Computed values

Task: estimate the HSE06 ΔSCF on r²SCAN+rVV10 geometries result for a Cl atom (bonded to Si; one of 3 alike) of intact adsorbed SiCl4 on bare β-Si3N4(10-10) (coverage 0.76 per nm²) (remark: not checked against measurements; at best metastable, as a reacted form is lower).
Answer: core-level Cl 2p3/2 binding-energy shift (relative to Cl bonded to Si in gaseous SiCl4) 0.04 eV

Task: estimate the r²SCAN ΔSCF on r²SCAN+rVV10 geometries result for a Cl atom (bonded to Hf; Cl-Hf 2.34 Å; one of 2 alike) of intact adsorbed HfCl4 on a-SiO2 terminated by OSi(CH3)3 (2.1 nm⁻²) and OH (2.1 nm⁻²) (at a coverage of 0.69/nm²) (remark: not checked against measurements; one small patch, and a learned potential made the glass; the surface is metastable, as it has a lower form).
Answer: core-level Cl 2p3/2 binding-energy shift (relative to Cl bonded to Hf in gaseous HfCl4) -2.49 eV, initial-state part of the Cl 2p3/2 shift (relative to Cl bonded to Hf in gaseous HfCl4) -1.66 eV and final-state (screening) part of the Cl 2p3/2 shift (relative to Cl bonded to Hf in gaseous HfCl4) -0.83 eV

Task: estimate the r²SCAN ΔSCF on r²SCAN+rVV10 geometries result for a Cl atom (bonded to Ta; Cl-Ta 2.29 Å; one of 2 alike) of intact adsorbed TaCl5 on fluorinated monoclinic HfO2(-111), with 18.3 F per nm² (coverage 0.76 per nm²) (remark: not checked against measurements; the surface is metastable, as it has a lower form; partly dissociated, with a bond stretched by over 18%; a bond of the surface opens).
Answer: core-level Cl 2p3/2 binding-energy shift (relative to Cl bonded to Ta in gaseous TaCl5, a mean over 5 such atoms) -0.11 eV, initial-state part of the Cl 2p3/2 shift (relative to Cl bonded to Ta in gaseous TaCl5, a mean over 5 such atoms) 0.81 eV and final-state (screening) part of the Cl 2p3/2 shift (relative to Cl bonded to Ta in gaseous TaCl5, a mean over 5 such atoms) -0.92 eV

Q: What does PBEsol ΔSCF on r²SCAN+rVV10 geometries give for a Cl atom (in Cl2Hf; bonded to Hf) of the adsorbed product of the step O-H* + O-HfCl3* → (O)2HfCl2* + HCl (earlier: HfCl4 binds at O-H and loses Cl as HCl) on hydroxylated m-ZrO2(-111) at a bridging OH coverage of 4.5 nm⁻² (at a coverage of 0.75/nm²) (remark: not checked against measurements; the product may have lower forms)?
A: The core-level Cl 2p3/2 binding-energy shift (relative to Cl bonded to Hf in gaseous HfCl4) is -3.31 eV.

Task: estimate the PBEsol ΔSCF on r²SCAN+rVV10 geometries result for a Cl atom (bonded to Al of the surface; accepting 2 H bonds from O) of reacted SiCl4 (split into Cl3Si (on O) and Cl (on Al)) on hydroxylated α-Al2O3(1-102) substrate with 4.1 × 10¹⁴ terminal and 4.1 × 10¹⁴ bridging OH groups per cm² (at a coverage of 0.82/nm²) (remark: not checked against measurements; other products may be lower).
Answer: core-level Cl 2p3/2 binding-energy shift (relative to Cl bonded to Si in gaseous SiCl4) -2.76 eV

Q: What does r²SCAN ΔSCF on r²SCAN+rVV10 geometries give for a Cl atom (bonded to Ta) of intact adsorbed TaCl5 on bare Co(0001) slab (at a coverage of 1.19/nm²) (remark: not checked against measurements; a charge-transfer final state, so the main line may lie higher)?
A: The core-level Cl 2p3/2 binding-energy shift (relative to Cl bonded to Ta in gaseous TaCl5, a mean over 5 such atoms, after adding the adsorbate-free surface's work function) is -3.17 eV and the final-state (screening) part of the Cl 2p3/2 shift (relative to Cl bonded to Ta in gaseous TaCl5, a mean over 5 such atoms, after adding the adsorbate-free surface's work function) is -1.99 eV.

Task: estimate the HSE06 ΔSCF on r²SCAN+rVV10 geometries result for a Cl atom (bonded to Si, and to Ti of the surface) of intact adsorbed SiH2Cl2 on hydroxylated (001) surface of anatase TiO2 with 4.7 terminal OH groups per nm² (at a coverage of 0.78/nm²) (remark: not checked against measurements; the real surface's full reconstruction is left out; partly dissociated, with a bond stretched by over 18%).
Answer: core-level Cl 2p3/2 binding-energy shift (relative to Cl bonded to Si in gaseous SiH2Cl2) -2.21 eV

Q: What does r²SCAN ΔSCF on r²SCAN+rVV10 geometries give for a Cl atom (in Cl3Ti; bonded to Ti; Cl-Ti 2.19 Å) of the adsorbed product of the step TiCl4 → TiCl3* + Cl* on p(2×2) asymmetric-dimer reconstruction of clean Ge(100) (at a coverage of 0.78/nm²) (remark: not checked against measurements; the product may have lower forms; less sure, as electrons probably drifted into a level that the hole pulls down)?
A: The core-level Cl 2p3/2 binding-energy shift (relative to Cl bonded to Ti in gaseous TiCl4) is -2.14 eV and the final-state (screening) part of the Cl 2p3/2 shift (relative to Cl bonded to Ti in gaseous TiCl4) is -2.03 eV.

Task: estimate the PBEsol ΔSCF on r²SCAN+rVV10 geometries result for a Cl atom (bonded to 3 Ta of the surface; one of 2 alike) of reacted SiHCl3 (split into ClSi (on Ta), H (on Ta) and 2 × Cl (on Ta)) on bare Ta(110) slab (at a coverage of 0.81/nm²) (remark: not checked against measurements; other products may be lower).
Answer: core-level Cl 2p3/2 binding-energy shift (relative to Cl bonded to Si in gaseous SiHCl3, after adding the adsorbate-free surface's work function) -2.02 eV

Task: estimate the r²SCAN ΔSCF on r²SCAN+rVV10 geometries result for a Cl atom (bonded to Hf; accepting an H bond from O; one of 3 alike) of intact adsorbed HfCl4 on am-Ta2O5 with a surface OH concentration of 4.7 per nm² (at a coverage of 0.79/nm²) (remark: not checked against measurements; one small patch, and a learned potential made the glass; the surface is metastable, as it has a lower form).
Answer: core-level Cl 2p3/2 binding-energy shift (relative to Cl bonded to Hf in gaseous HfCl4) -3.06 eV, initial-state part of the Cl 2p3/2 shift (relative to Cl bonded to Hf in gaseous HfCl4) -1.88 eV and final-state (screening) part of the Cl 2p3/2 shift (relative to Cl bonded to Hf in gaseous HfCl4) -1.18 eV

Task: estimate the RPBE ΔSCF on r²SCAN+rVV10 geometries result for a Cl atom (bonded to Mo) of intact adsorbed MoCl5 on CoSi2(111) (bare, Si-Co-Si termination) (at a coverage of 0.91/nm²) (remark: not checked against measurements; at best metastable, as a reacted form is lower; a charge-transfer final state, so the main line may lie higher).
Answer: core-level Cl 2p3/2 binding-energy shift (relative to Cl bonded to H in gaseous HCl, after adding the adsorbate-free surface's work function) -5.02 eV